We ran DFT-HSE06 on tetragonal CoO₂ (I4/m) and found that its calculated lowest direct bandgap is 1.92 eV.

We ran DFT-HSE06 on orthorhombic Bi₂S₂Se (Pnma) and found that its calculated lowest direct bandgap is 1.46 eV.

When orthorhombic Ag₂O₃Si (P2₁2₁2₁) is calculated with DFT-HSE06, the calculated lowest direct bandgap is 2.02 eV.

We ran DFT-HSE06 on Ba4PbO6 (R-3c) and found that its calculated lowest direct bandgap is 3.26 eV and its calculated E_g (with SOC) is 3.27 eV.

We ran DFT-HSE06 on monoclinic KN₃O₄ (P2₁/c) and found that its calculated lowest direct bandgap is 4.53 eV.

When orthorhombic Cu₂GeS₂Te (Imm2) is calculated with DFT-HSE06, the calculated lowest direct bandgap is 1.27 eV, the density is 5.10 g cm⁻³ and the decomposition energy ΔE_d (compound minus competing phases) is 7 meV per atom.

We ran DFT-HSE06 on trigonal In₂Mg₂S₅ (P3̄m1) and found that its calculated lowest direct bandgap is 2.16 eV.

We ran DFT-HSE06 on monoclinic BiS₂ (C2/m) and found that its calculated lowest direct bandgap is 1.92 eV.

We ran HSE06+D3 on rhombohedral BiScTe₃ (R3m) and found that its calculated lowest direct bandgap is 1.19 eV, its calculated E_g (with SOC) is 0.18 eV, its density is 7.08 g cm⁻³ and its decomposition energy ΔE_d (compound minus competing phases) is 22 meV per atom.

We ran DFT-HSE06 on monoclinic B₂O₅Th (C2/c) and found that its calculated lowest direct bandgap is 7.02 eV.

We ran DFT-HSE06 on ZnIn2GeN4 (I-42m) and found that its calculated lowest direct bandgap is 1.52 eV and its calculated E_g (with SOC) is 1.52 eV.

We ran r2SCAN+rVV10 on AgCdInS3 (I-42d) and found that its calculated lowest direct bandgap is 0.92 eV.